Rh_6 adsorbed on pristine rutile TiO<sub>2</sub>(110), adsorbed without reacting with the surface; PBEsol (remark: the same calculation in r2SCAN+rVV10 missed its lab check; the program warned about an electronic state; depends on the slab's thickness); energy of the heaped or upright form less the flat-lying form -1.41 eV
amorphous oxide with a metal composition of In:Ga:Zn = 3:2:1, O atom (bonded to 1 In, 1 Ga and 1 Zn at 1.82 to 2.07 Å), defect-free, melt-quenched sample 2; LAK on r²SCAN geometries (remark: such values missed their lab check; a learned potential made the glass); ¹⁷O QCC (C_Q) 3.45 MHz